Task: estimate the rev-vdW-DF2 result for TiCl2 on the Si-terminated (021) facet of TiSi2 in the C49 structure (axis convention a < c < b).
Answer: shortest bond from adsorbate Ti to surface Si 2.43 Å, shortest bond from adsorbate Ti to surface Ti 3.03 Å, shortest bond from adsorbate Cl to surface Ti 2.67 Å and longest Ti-Cl bond length within the adsorbate 2.31 Å